| formula | symmetry | system | functional | result |
|---|---|---|---|---|
| HfZrTi4N6 | C2/m | +1.6% uniaxial strain along [001] | r2SCAN | longest distance from Zr to its first shell of neighbours 2.254 Å; mean transverse strain -0.367 % |
| Hf3ZrN2 | Amm2 | - | r2SCAN | longest distance from Zr to its first shell of neighbours 2.280 Å |
| ZrTi7N4 | Cm | +2% biaxial strain in the (001) plane | PBEsol | longest distance from Zr to its first shell of neighbours 2.201 Å; strain normal to the (001) plane -1.876 % |
| Hf3ZrO8 | Amm2 | - | PBEsol | longest distance from Zr to its first shell of neighbours 2.076 Å |
| HfZrTiN3 | Imm2 | +0.75% biaxial strain in the (001) plane | PBEsol | longest distance from Zr to its first shell of neighbours 2.280 Å; strain normal to the (001) plane -0.521 % |
| ZrTi2PtSi4 | Pm | -1.5% uniaxial strain along [010] | PBE | longest distance from Zr to its first shell of neighbours 2.723 Å; mean transverse strain 0.686 % |
| ZrHfCN | Cm | +3% biaxial strain in the (010) plane | r2SCAN | longest distance from Zr to its first shell of neighbours 2.415 Å; strain normal to the (010) plane -1.414 % |
| GeZrO4 | P21/m | -1% uniaxial strain along [010] | PBE | longest distance from Zr to its first shell of neighbours 2.235 Å; mean transverse strain 0.063 % |
| HfZrTi2O8 | C222 | -2% biaxial strain in the (100) plane | r2SCAN | longest distance from Zr to its first shell of neighbours 2.147 Å; strain normal to the (100) plane 2.342 % |
| ZrO2 | Pca21 | - | r2SCAN | longest distance from Zr to its first shell of neighbours 2.265 Å |
| Ni4HfZrSi4 | Cmmm | - | PBEsol | longest distance from Zr to its first shell of neighbours 3.041 Å |
| Hf2Zr3Ti2N7 | C2/m | -2% uniaxial strain along [001] | PBEsol | longest distance from Zr to its first shell of neighbours 2.264 Å; mean transverse strain 0.485 % |
| ZrW2Mo | P2/m | at 5 GPa | PBE | longest distance from Zr to its first shell of neighbours 2.817 Å; change in volume -2.175 % |
| Zr2NiP | P21/m | +0.8% biaxial strain in the (001) plane | PBE | longest distance from Zr to its first shell of neighbours 2.870 Å; strain normal to the (001) plane -0.701 % |
| ZrCl4 | P2/c | at 6 GPa | r²SCAN+D3(BJ) | longest distance from Zr to its first shell of neighbours 2.618 Å; change in volume -18.64 % |
| HfZrW2Mo2 | Imm2 | +1.5% biaxial strain in the (001) plane | PBEsol | longest distance from Zr to its first shell of neighbours 3.288 Å; strain normal to the (001) plane -1.613 % |